Compound; Space group; Case; Theory; Remark; Result
C40 TaSi2; P6422; -1% uniaxial strain along [11-20]; hybrid DFT (HSE06); -; density of states N(E) averaged over approximately E_F ± 0.2 eV 0.255 states/eV per atom
monoclinic Ga3InN3Sb; Cm; -; AM05; -; density of states N(E) averaged over approximately E_F ± 0.2 eV 0.157 states/eV per atom
orthorhombic intermetallic W4Ru2CoCu; Amm2; +2% uniaxial deformation along [001]; DFT (PBEsol); -; "density of states N(E) averaged over approximately E_F ± 0.2 eV 0.738 states/eV per atom; σ_uniaxial (tensile > 0) 5.454 GPa"
V3Pd2Pt; P4/mmm; +2.4% uniaxial strain along [110]; DFT-LDA; -; density of states N(E) averaged over approximately E_F ± 0.2 eV 0.910 states/eV per atom
tetragonal dizirconium silicide; I4/mcm; -2.4% uniaxial deformation along [110]; DFT (PBEsol); -; "density of states N(E) averaged over approximately E_F ± 0.2 eV 0.576 states/eV per atom; energy difference ΔE with respect to the unstrained lattice 7.470 meV per atom; σ_uniaxial (tensile > 0) -4.910 GPa"
tetragonal intermetallic Nb2Mo2AgCu3; P4mm; biaxial ε_∥ = +1.6%, (001) plane; TM; -; density of states N(E) averaged over approximately E_F ± 0.2 eV 0.774 states/eV per atom
cubic intermetallic Fe4PtPd; F-43m; parallel spins; DFT (PBEsol); -; "density of states N(E) averaged over approximately E_F ± 0.2 eV 0.792 states/eV per atom; max. atomic spin moment m_s 2.298 μ_B"
Cu4AgAl5; P4/mmm; -2.4% uniaxial strain along [110]; DFT (r2SCAN); -; density of states N(E) averaged over approximately E_F ± 0.2 eV 0.304 states/eV per atom
fluorite-type platinum dialuminide; Fm-3m; -; DFT (r2SCAN); -; "density of states N(E) averaged over approximately E_F ± 0.2 eV 0.379 states/eV per atom; mean magnitude of the group velocity on the Fermi surface 10.32 10⁵ m/s; Hill shear modulus 44.64 GPa; Young's modulus (Voigt–Reuss–Hill average) 121.3 GPa; stiffness matrix element C11 192.8 GPa; stiffness matrix element C12 118.3 GPa"
tetragonal intermetallic TiIr2Ni; I-4m2; -; GAM; -; "density of states N(E) averaged over approximately E_F ± 0.2 eV 1.204 states/eV per atom; mean magnitude of the group velocity on the Fermi surface 2.137 10⁵ m/s"
orthorhombic intermetallic PdSn4; Ccce; +1% uniaxial deformation along [100]; DFT (PBEsol); doubtful; density of states N(E) averaged over approximately E_F ± 0.2 eV 0.406 states/eV per atom
tetragonal cobalt nickel germanide Co2NiGe3; P4/mmm; -; DFT (r2SCAN); -; "density of states N(E) averaged over approximately E_F ± 0.2 eV 0.347 states/eV per atom; spin polarisation of the electronic states near the Fermi level 10.00 %; max. atomic spin moment m_s 0.978 μ_B"
tetragonal intermetallic Cr8Ru; I4/mmm; biaxial ε_∥ = +3%, (001) plane; OFR2; -; density of states N(E) averaged over approximately E_F ± 0.2 eV 1.003 states/eV per atom
AgCuAu2Sn2; Immm; +1% uniaxial strain along [100]; DFT (PBEsol); -; "density of states N(E) averaged over approximately E_F ± 0.2 eV 0.328 states/eV per atom; energy difference ΔE with respect to the unstrained lattice 0.283 meV per atom; σ_uniaxial (tensile > 0) 0.609 GPa"
tetragonal intermetallic MgPdGa; I4mm; -; DFT-LDA; -; "density of states N(E) averaged over approximately E_F ± 0.2 eV 0.280 states/eV per atom; mean magnitude of the group velocity on the Fermi surface 8.570 10⁵ m/s"
C15 PuNi2; Fd-3m; -; hybrid DFT (HSE06); -; "density of states N(E) averaged over approximately E_F ± 0.2 eV 0.632 states/eV per atom; spin polarisation of the electronic states near the Fermi level 66.26 %; max. atomic spin moment m_s 4.952 μ_B"